{"compound": "Sr2NbWO6", "space_group": "P4/m", "system": "at 12 GPa", "method": "LDA", "density of states within about 0.2 eV of the Fermi energy [states/eV per atom]": 0.218}
{"compound": "tetragonal RuNb", "system": "-2.4% uniaxial strain along [110]", "method": "r²SCAN", "density of states within about 0.2 eV of the Fermi energy [states/eV per atom]": 1.050, "mean Fermi speed [10⁵ m/s]": 5.075}
{"compound": "AuLaH4", "space_group": "Cmmm", "system": "at 4.5 GPa", "method": "PBE+D3(BJ)", "density of states within about 0.2 eV of the Fermi energy [states/eV per atom]": 0.090}
{"compound": "ZrNbSi4", "space_group": "F222", "method": "GGA-PBEsol", "density of states within about 0.2 eV of the Fermi energy [states/eV per atom]": 0.229}
{"compound": "Ta2S5", "space_group": "P2/m, No. 10", "system": "at 3 GPa", "method": "r2SCAN+rVV10", "density of states within about 0.2 eV of the Fermi energy [states/eV per atom]": 0.469}
{"compound": "Fe2BiLaO6", "space_group": "R3, No. 146", "system": "spins ferromagnetic", "method": "GGA-PBEsol", "density of states within about 0.2 eV of the Fermi energy [states/eV per atom]": 0.424, "near-EF spin polarization [%]": -99.64, "maximum site-projected spin moment [μB]": 3.251}
{"compound": "TiSSe", "system": "sheet, on the lattice of ReSSe", "method": "revPBE", "density of states within about 0.2 eV of the Fermi energy [states/eV per atom]": 0.578}
{"compound": "Pt2CoSi6", "space_group": "I4/mmm, No. 139", "system": "+4.5% shear strain between [100] and [001]", "method": "GGA-PBEsol", "density of states within about 0.2 eV of the Fermi energy [states/eV per atom]": 0.176, "strain energy [meV atom⁻¹]": 5.276, "σ_shear [GPa]": 2.524}
{"compound": "HgBa2CuO4", "space_group": "P4/mmm", "system": "+3% biaxial strain in the (001) plane", "method": "GGA-PBEsol", "density of states within about 0.2 eV of the Fermi energy [states/eV per atom]": 0.101, "strain energy [meV atom⁻¹]": 15.38, "avg. in-plane stress (+ = tension) [GPa]": 4.556}
{"compound": "θ-tantalum(III) nitride", "method": "PW91+SOC", "density of states within about 0.2 eV of the Fermi energy [states/eV per atom]": 0.025}
{"compound": "Pb2Si", "space_group": "Imm2, No. 44", "system": "at 4 GPa", "method": "PBEsol+D3(BJ)", "density of states within about 0.2 eV of the Fermi energy [states/eV per atom]": 0.157}
{"compound": "WAlCO", "space_group": "P3m1, No. 156", "system": "on the lattice of AlWCN", "method": "GGA-PBEsol", "density of states within about 0.2 eV of the Fermi energy [states/eV per atom]": 0.547, "mean Fermi speed [10⁵ m/s]": 2.454, "direction-averaged Drude plasma frequency [eV]": 3.006, "ωp (basal plane) [eV]": 3.270, "c-axis Drude plasma frequency [eV]": 2.394, "⟨ρλ⟩ (orientational average) [10⁻¹⁶ Ω m²]": 14.80}
{"compound": "ordered Si0.5Ge0.2Sn0.3", "space_group": "Cm, No. 8", "system": "+3% biaxial strain in the (001) plane, other dimensions held", "method": "LDA", "remark": "doubtful: the k-mesh, or the interpolation on it, may be too coarse", "density of states within about 0.2 eV of the Fermi energy [states/eV per atom]": 0.052}
{"compound": "Au2Ni5", "space_group": "C2/m, No. 12", "system": "-2% biaxial strain in the (001) plane", "method": "GGA-PBE", "density of states within about 0.2 eV of the Fermi energy [states/eV per atom]": 1.639, "near-EF spin polarization [%]": -76.63, "maximum site-projected spin moment [μB]": 0.545, "strain energy [meV atom⁻¹]": 6.588, "avg. in-plane stress (+ = tension) [GPa]": -4.165}
{"compound": "InAlAsN", "space_group": "Pmm2", "system": "+1.5% biaxial strain in the (001) plane, other dimensions held", "method": "GGA-PBE", "remark": "doubtful: the k-mesh, or the interpolation on it, may be too coarse", "density of states within about 0.2 eV of the Fermi energy [states/eV per atom]": 0.279}
{"compound": "NbSi2CGe2", "space_group": "P3m1", "method": "GGA-PBEsol", "density of states within about 0.2 eV of the Fermi energy [states/eV per atom]": 0.411}